Simulation summary

crystal  space group  case  theory  remark  formation energy [eV]
CdHgAsI  R3m  neutral Hg vacancy, 28-atom cell, from the pure elements  WC  doubtful: it includes the strain energy of another functional's geometry  1.01
Ge$_3$Si$_3$N$_8$  C2, no. 5  V$_\text{N}^{0}$ defect (site 4 of 4), 28 atoms per supercell, pure elements as reference  DFT-PBEsol  doubtful  4.14
TiSn$_3$S$_8$  R$\bar{3}$m, no. 166  Sn$_\text{i}^{0}$ defect, 24 atoms per supercell, pure elements as reference  BLYP  doubtful: it includes the strain energy of another functional's geometry  0.56
zinc blende BP  F$\bar{4}$3m, no. 216  B$_\text{P}^{0}$ defect, 54-atom supercell, B-rich conditions  PET-OMat-S (machine-learned potential)  -  2.03
Hf$_4$ZrCN$_4$  Cm, no. 8  V$_\text{N}^{0}$ defect (site 3 of 4), 30 atoms per supercell, pure elements as reference  PET-OMat-S (machine-learned potential)  -  3.39
CsRbNi2Cl6  P-6m2  neutral Cl vacancy (site 2 of 2), 30-atom cell, from the pure elements  DFT-PBEsol  doubtful: it includes the strain energy of another functional's geometry  2.32
Ga$_4$P$_3$As  P$\bar{4}$m2, no. 115  P$_\text{i}^{0}$ defect, 32 atoms per supercell, pure elements as reference  PW91  doubtful: it includes the strain energy of another functional's geometry  3.51
InGa$_2$Al$_3$N$_6$  Cm, no. 8  V$_\text{Al}^{0}$ defect (site 3 of 3), 36 atoms per supercell, pure elements as reference  DFT (LDA)  doubtful: it includes the strain energy of another functional's geometry  9.71
Ga$_2$AlAs$_2$P  I$\bar{4}$m2, no. 119  V$_\text{Ga}^{0}$ defect, 30 atoms per supercell, pure elements as reference  MACE-MPA-0 (machine-learned potential)  -  2.94
MgZn$_3$O$_4$  Pm$\bar{3}$m, no. 221  V$_\text{O}^{0}$ defect (next to 2 Mg and 4 Zn), 32 atoms per supercell, pure elements as reference  PW91  doubtful: it includes the strain energy of another functional's geometry  4.61
In$_3$AlP$_3$Sb  R3m, no. 160  P$_\text{Al}^{0}$ defect, 32 atoms per supercell, pure elements as reference  DFT-r2SCAN  doubtful  2.75
GeSb$_2$Se$_2$Te$_2$  -  V$_\text{Se}^{0}$ defect (6-fold site) in a sheet, 28 atoms per supercell, pure elements as reference  RPBE  doubtful: it includes the strain energy of another functional's geometry  1.28
Cu6GaSn  P-6m2  neutral Ga-on-Cu antisite (site 1 of 2), 24-atom cell, from the pure elements  DFT-r2SCAN  doubtful  0.18
CoNiGe$_2$  Pmn2$_1$, no. 31  Ni$_\text{Co}^{0}$ defect, 32 atoms per supercell, pure elements as reference  DFT-PBE  -  -0.24
cristobalite-type BPO$_4$  I$\bar{4}$, no. 82  Li$_\text{i}^{0}$ defect, 30 atoms per supercell, pure elements as reference  SCAN  doubtful: it includes the strain energy of another functional's geometry  2.74
TaW3S7Se  P3m1  neutral S vacancy (site 5 of 7), 36-atom cell, from the pure elements  PBE+D3(BJ)  -  3.69
MgCd$_4$ZnSe$_6$  Cm, no. 8  V$_\text{Cd}^{0}$ defect (site 4 of 4), 36 atoms per supercell, pure elements as reference  DFT-r2SCAN  -  3.81
NaCl  -  Cu$_\text{i}^{0}$ defect, 32-atom supercell, Na-rich conditions  DFT-PBE  -  4.27
Ba3SSe2  P-6m2  neutral Se interstitial, 36-atom cell, from the pure elements  SevenNet-l3i5 (machine-learned potential)  -  0.16
Hf$_3$ZrO$_8$  Amm2, no. 38  V$_\text{O}^{0}$ defect (site 2 of 6), 24 atoms per supercell, pure elements as reference  SevenNet-l3i5 (machine-learned potential)  -  6.44
GaAl$_5$P$_6$  Cm, no. 8  V$_\text{Al}^{0}$ defect (site 3 of 5), 36 atoms per supercell, pure elements as reference  SevenNet-0 (machine-learned potential)  -  3.26
SnNbVS$_6$  Cm, no. 8  v$_\text{S}^{0}$ defect (next to 2 Sn and 1 V), 27 atoms per supercell, pure elements as reference  PBE+D3(BJ)  -  1.19
Nb$_5$Te$_4$  I4/m, no. 87  H$_\text{i}^{0}$ defect, 27-atom supercell, Nb-rich conditions  MACE-MPA-0 (machine-learned potential)  -  -0.47
sulvanite Cu$_3$TaS$_4$  -  S$_\text{i}^{0}$ defect, 32 atoms per supercell, pure elements as reference  DFT-r2SCAN  doubtful: it includes the strain energy of another functional's geometry  1.21
stishovite (SiO$_2$)  P4$_2$/mnm, no. 136  V$_\text{O}^{0}$ defect, 24-atom supercell, O-rich conditions  DFT (LDA)  doubtful  7.11
SnGeO$_4$  Cmmm, no. 65  Ge$_\text{Sn}^{0}$ defect, 24 atoms per supercell, pure elements as reference  DFT-PBEsol  -  0.09
SrAg4AsSb  R3m  neutral As vacancy, 28-atom cell, from the pure elements  MACE-MPA-0 (machine-learned potential)  -  1.15
Zr3TaC4  R-3m  neutral Zr vacancy (site 2 of 2), 32-atom cell, from the pure elements  PET-OMat-S (machine-learned potential)  -  8.38
CaHfNi2C2  P-4m2  neutral Hf vacancy, 24-atom cell, from the pure elements  DFT-r2SCAN  -  5.67
InAl$_4$N$_5$  R$\bar{3}$m, no. 166  V$_\text{Al}^{0}$ defect (site 2 of 2), 40 atoms per supercell, pure elements as reference  DFT-PBEsol  doubtful  7.89
Al3As2Sb  P3m1  neutral Al vacancy (next to 4 As), 24-atom cell, from the pure elements  PBE+D3(BJ)  doubtful  3.27
TlBiSe$_2$  R$\bar{3}$m, no. 166  V$_\text{Se}^{0}$ defect, 28 atoms per supercell, pure elements as reference  DFT-PBE  doubtful: it includes the strain energy of another functional's geometry  1.43